DFT results

An ordered monolayer of the amine C4H11N (R-NH2 → RNH2*, R = butyl) on unpassivated (110) face of rutile-structured SnO2 (surface density 2.33 molecules per nm², 1 in each cell) was studied in BEEF-vdW on rev-vdW-DF2 geometries (remark: not checked against measurements; sensitive to the slab's thickness), where its per-molecule reaction energy ΔEr (from the uncoated surface and gaseous reactant, ΔEr < 0 favorable) equals -1.74 eV.
Within BEEF-vdW on rev-vdW-DF2 geometries, an ordered monolayer of the carboxylic acid C8H8O2 (R-COOH → RCOO* + ½ H2, R = benzyl) on bare Cu(100) (3.94 molecules per nm², 2 per cell) (remark: not checked against measurements) is found to have a per-molecule reaction energy ΔEr (from the uncoated surface and gaseous reactant, ΔEr < 0 favorable) of -0.90 eV and a bare-substrate work function of 4.75 eV.
Within rev-vdW-DF2, an ordered monolayer of the alcohol C18H38O (R-OH → RO* + ½ H2, R = octadecyl) on clean TiN(100) surface (surface density 3.2 molecules per nm², 2 in each cell) (remark: not checked against measurements) is found to have a per-molecule reaction energy ΔEr (from the uncoated surface and gaseous reactant, ΔEr < 0 favorable) of -2.68 eV, an area-normalized reaction energy with respect to the uncoated substrate and the vapor (negative values favorable) of -8.6 eV/nm² and a bare-substrate work function of 3.19 eV.
An ordered monolayer of the phosphonic acid C11H25O3P (R-PO(OH)2 → RPO3H* + ½ H2, R = undecyl) on bare Au(111) surface (surface density 3.92 molecules per nm², 2 in each cell) was studied in BEEF-vdW on rev-vdW-DF2 geometries (remark: not checked against measurements; without the herringbone reconstruction), where its per-molecule reaction energy ΔEr (from the uncoated surface and gaseous reactant, ΔEr < 0 favorable) equals -0.67 eV and its bare-substrate work function equals 5.39 eV.
An ordered monolayer of the phosphonic acid C10H6F17O3P (R-PO(OH)2 → RPO3H* + ½ H2, R = 1H,1H,2H,2H-perfluorodecyl) on clean NiAl(110) surface (surface density 2.89 molecules per nm², 1 in each cell) was studied in BEEF-vdW on rev-vdW-DF2 geometries (remark: not checked against measurements), where its per-molecule reaction energy ΔEr (from the uncoated surface and gaseous reactant, ΔEr < 0 favorable) equals -2.83 eV and its bare-substrate work function equals 4.91 eV.
Within BEEF-vdW on rev-vdW-DF2 geometries, an ordered monolayer of the amine C4H11N (R-NH2 → RNH2*, R = butyl) on bare Re(0001) (4.36 molecules per nm², 2 per cell) (remark: not checked against measurements) is found to have a per-molecule reaction energy ΔEr (from the uncoated surface and gaseous reactant, ΔEr < 0 favorable) of -0.87 eV and a bare-substrate work function of 5.23 eV.
Within BEEF-vdW on rev-vdW-DF2 geometries, an ordered monolayer of the carboxylic acid C12H25NO2 (R-COOH → RCOO* + ½ H2, R = 11-aminoundecyl) on bare Ru(0001) surface (surface density 5.29 molecules per nm², 1 in each cell) (remark: not checked against measurements) is found to have a per-molecule reaction energy ΔEr (from the uncoated surface and gaseous reactant, ΔEr < 0 favorable) of -1.88 eV and a bare-substrate work function of 5.23 eV.
Within r²SCAN+rVV10 on rev-vdW-DF2 geometries, an ordered monolayer of the amine C18H39N (R-NH2 → RNH2*, R = octadecyl) on clean β-Ga2O3(010) slab (surface density 1.46 molecules per nm², 1 in each cell) (remark: not checked against measurements; the uncoated surface has a lower, rebuilt form) is found to have a per-molecule reaction energy ΔEr (from the uncoated surface and gaseous reactant, ΔEr < 0 favorable) of -3.52 eV.
Within BEEF-vdW on rev-vdW-DF2 geometries, an ordered monolayer of the carboxylic acid C12H25NO2 (R-COOH → RCOO* + H*, R = 11-aminoundecyl, H* on a surface anion) on uncovered (10-10) surface of hexagonal wurtzite-type ZnO (surface density 4.47 molecules per nm², 3 in each cell) (remark: not checked against measurements) is found to have a per-molecule reaction energy ΔEr (from the uncoated surface and gaseous reactant, ΔEr < 0 favorable) of -2.60 eV.
An ordered monolayer of the thiol C10H5F17S (R-SH → RS* + ½ H2, R = 1H,1H,2H,2H-perfluorodecyl) on bare Ir(111) surface (surface density 2.24 molecules per nm², 1 in each cell) was studied in r²SCAN+rVV10 on rev-vdW-DF2 geometries (remark: not checked against measurements; a thicker slab probably binds a little more strongly), where its per-molecule reaction energy ΔEr (from the uncoated surface and gaseous reactant, ΔEr < 0 favorable) equals -2.76 eV.
Within optB88-vdW on rev-vdW-DF2 geometries, an ordered monolayer of the amine C6H7N (R-NH2 → RNH2*, R = phenyl) on unpassivated (110) face of rutile-structured GeO2 (surface density 2.8 molecules per nm², 1 in each cell) (remark: not checked against measurements; sensitive to the slab's thickness) is found to have a per-molecule reaction energy ΔEr (from the uncoated surface and gaseous reactant, ΔEr < 0 favorable) of -2.12 eV.
An ordered monolayer of the phosphonic acid C12H27O3P (R-PO(OH)2 → RPO3H* + H*, R = dodecyl, H* on a surface anion) on bare tetragonal SrTiO3(001), SrO-ended (surface density 4.95 molecules per nm², 3 in each cell) was studied in optB88-vdW on rev-vdW-DF2 geometries (remark: not checked against measurements), where its per-molecule reaction energy ΔEr (from the uncoated surface and gaseous reactant, ΔEr < 0 favorable) equals -4.25 eV.
An ordered monolayer of the carboxylic acid C12H22O2 (R-COOH → RCOO* + H*, R = undec-10-enyl, H* on a surface anion) on bare m-HfO2(001) surface (surface density 2.53 molecules per nm², 2 in each cell) was studied in rev-vdW-DF2 (remark: not checked against measurements; the surface may rebuild to a lower form; includes a rearrangement of the surface), where its per-molecule reaction energy ΔEr (from the uncoated surface and gaseous reactant, ΔEr < 0 favorable) equals -3.29 eV and its area-normalized reaction energy with respect to the uncoated substrate and the vapor (negative values favorable) equals -8.3 eV/nm².
An ordered monolayer of the thiol C12H26S (R-SH → RS* + ½ H2, R = dodecyl) on bare CoSi2(111), ending in a Si-Co-Si trilayer (3.28 molecules per nm², 2 per cell) was studied in BEEF-vdW on rev-vdW-DF2 geometries (remark: not checked against measurements), where its per-molecule reaction energy ΔEr (from the uncoated surface and gaseous reactant, ΔEr < 0 favorable) equals -1.92 eV and its bare-substrate work function equals 5.37 eV.
An ordered monolayer of the carboxylic acid C11H5F17O2 (R-COOH → RCOO* + ½ H2, R = 1H,1H,2H,2H-perfluorodecyl) on bare θ-TaN(0001), ending in Ta (2.69 molecules per nm², 1 per cell) was studied in rev-vdW-DF2 (remark: not checked against measurements; the uncoated surface has a lower, rebuilt form; a carboxylate has bent over, and binds through its carbon too), where its per-molecule reaction energy ΔEr (from the uncoated surface and gaseous reactant, ΔEr < 0 favorable) equals -4.05 eV and its area-normalized reaction energy with respect to the uncoated substrate and the vapor (negative values favorable) equals -10.9 eV/nm².
An ordered monolayer of the silanetriol C6H8O3Si (O-H* + R-Si(OH)3 → O-Si(OH)2R* + H2O, R = phenyl) on hydroxylated α-Al2O3(1-102) surface, 4.1 terminal OH groups and 4.1 bridging OH groups per nm² (surface density 4.11 molecules per nm², 2 in each cell) was studied in r²SCAN+rVV10 on rev-vdW-DF2 geometries (remark: not checked against measurements; the silanes aren't cross-linked; protons moved, so the layer isn't quite the equation's product), where its per-molecule reaction energy ΔEr (from the uncoated surface and gaseous reactant, ΔEr < 0 favorable) equals -2.49 eV.
Within BEEF-vdW on rev-vdW-DF2 geometries, an ordered monolayer of the phosphonic acid C12H11O3P (R-PO(OH)2 → RPO3H* + ½ H2, R = biphenyl-4-yl) on bare Pt(111) (4.28 molecules per nm², 2 per cell) (remark: not checked against measurements) is found to have a per-molecule reaction energy ΔEr (from the uncoated surface and gaseous reactant, ΔEr < 0 favorable) of -0.70 eV and a bare-substrate work function of 5.92 eV.
Within BEEF-vdW on rev-vdW-DF2 geometries, an ordered monolayer of the sulfonic acid C18H38O3S (R-SO3H → RSO3* + ½ H2, R = octadecyl) on bare W(110) (4.04 molecules per nm², 2 per cell) (remark: not checked against measurements) is found to have a per-molecule reaction energy ΔEr (from the uncoated surface and gaseous reactant, ΔEr < 0 favorable) of -3.11 eV and a bare-substrate work function of 5.07 eV.
Within rev-vdW-DF2, an ordered monolayer of C6H6O (R-OH → RO* + H*, R = phenyl, H* on a surface anion) on bare m-WO3(001) surface (surface density 1.84 molecules per nm², 1 in each cell) (remark: not checked against measurements; protons moved, so the layer isn't quite the equation's product) is found to have a per-molecule reaction energy ΔEr (from the uncoated surface and gaseous reactant, ΔEr < 0 favorable) of -1.18 eV and an area-normalized reaction energy with respect to the uncoated substrate and the vapor (negative values favorable) of -2.2 eV/nm².
An ordered monolayer of the alkyne C14H26 (R-C≡CH → RCC* + ½ H2, R = dodecyl) on bare Ta(110) surface (surface density 3.72 molecules per nm², 2 in each cell) was studied in optB88-vdW on rev-vdW-DF2 geometries (remark: not checked against measurements), where its per-molecule reaction energy ΔEr (from the uncoated surface and gaseous reactant, ΔEr < 0 favorable) equals -5.16 eV.
Within BEEF-vdW on rev-vdW-DF2 geometries, an ordered monolayer of the phosphonic acid C11H25O4P (R-PO(OH)2 → RPO3H* + H*, R = 11-hydroxyundecyl, H* on a surface anion) on clean GaN(10-10) surface (surface density 4.06 molecules per nm², 2 in each cell) (remark: not checked against measurements; protons moved, so the layer isn't quite the equation's product) is found to have a per-molecule reaction energy ΔEr (from the uncoated surface and gaseous reactant, ΔEr < 0 favorable) of -4.68 eV.
Within r²SCAN+rVV10 on rev-vdW-DF2 geometries, an ordered monolayer of the alkyne C12H5F17 (R-C≡CH → RCC* + ½ H2, R = 1H,1H,2H,2H-perfluorodecyl) on bare Rh(111) surface (surface density 3.22 molecules per nm², 2 in each cell) (remark: not checked against measurements) is found to have a per-molecule reaction energy ΔEr (from the uncoated surface and gaseous reactant, ΔEr < 0 favorable) of -3.11 eV and a bare-substrate work function of 5.24 eV.
Within r²SCAN+rVV10 on rev-vdW-DF2 geometries, an ordered monolayer of the phosphonic acid C18H39O3P (R-PO(OH)2 → RPO3* + H2, R = octadecyl) on bare Ni(111) surface (surface density 3.85 molecules per nm², 1 in each cell) (remark: not checked against measurements) is found to have a per-molecule reaction energy ΔEr (from the uncoated surface and gaseous reactant, ΔEr < 0 favorable) of -2.30 eV and a bare-substrate work function of 5.01 eV.
Within BEEF-vdW on rev-vdW-DF2 geometries, an ordered monolayer of the thiol C18H38S (R-SH → RS* + ½ H2, R = octadecyl) on clean RuAl(110) surface (surface density 3.99 molecules per nm², 1 in each cell) (remark: not checked against measurements; r2SCAN+rVV10's magnetism here may be an artefact) is found to have a per-molecule reaction energy ΔEr (from the uncoated surface and gaseous reactant, ΔEr < 0 favorable) of -2.94 eV and a bare-substrate work function of 4.91 eV.